Simulation summary

[GGA-PBEsol] ZnNiSb2 in P-3m1: electronic density of states near the Fermi level (within about 0.2 eV) = 0.398 states/eV per atom, mean carrier speed at the Fermi energy = 6.202 10⁵ m/s, VRH shear modulus G = 39.91 GPa, VRH Young's modulus = 104.3 GPa, C11 = 145.3 GPa, C12 = 70.70 GPa
[WC] BaNiS3 in No. 194: electronic density of states near the Fermi level (within about 0.2 eV) = 0.340 states/eV per atom
[GGA-PBEsol] Rh3Al5 in No. 35, in the unit cell of Ag3Al5: electronic density of states near the Fermi level (within about 0.2 eV) = 0.500 states/eV per atom
[HSE] Ti2SiC in No. 123: electronic density of states near the Fermi level (within about 0.2 eV) = 0.102 states/eV per atom, VRH shear modulus G = 99.18 GPa, VRH Young's modulus = 249.2 GPa, C11 = 319.9 GPa, C12 = 128.4 GPa, C13 = 72.20 GPa
[LDA] WRu in No. 131: electronic density of states near the Fermi level (within about 0.2 eV) = 1.245 states/eV per atom
[r2SCAN+SOC] RhPt in No. 141: electronic density of states near the Fermi level (within about 0.2 eV) = 1.608 states/eV per atom
[GGA-PBEsol] Mg2TiCd in No. 123 (remark: not the ground state): electronic density of states near the Fermi level (within about 0.2 eV) = 0.910 states/eV per atom, mean carrier speed at the Fermi energy = 3.193 10⁵ m/s, spin polarization near the Fermi level = -4.40 %, VRH shear modulus G = 28.76 GPa, VRH Young's modulus = 74.87 GPa, C11 = 72.00 GPa
[r²SCAN] BaSrCu3O5 in No. 38, (001) in-plane biaxial strain of -2%: electronic density of states near the Fermi level (within about 0.2 eV) = 0.313 states/eV per atom, ΔE vs. the undeformed cell = 5.610 meV/atom, average in-plane stress (σxx + σyy)/2 (tensile > 0) = -3.105 GPa
[MS1] ordered In0.25Al0.75P in No. 139: electronic density of states near the Fermi level (within about 0.2 eV) = 0.401 states/eV per atom
[LDA] HfNb2Se6 in No. 162: electronic density of states near the Fermi level (within about 0.2 eV) = 0.512 states/eV per atom
[WC] Zn3In in I4/mmm: electronic density of states near the Fermi level (within about 0.2 eV) = 0.303 states/eV per atom
[HISS] Ti6InSi in No. 187: electronic density of states near the Fermi level (within about 0.2 eV) = 0.430 states/eV per atom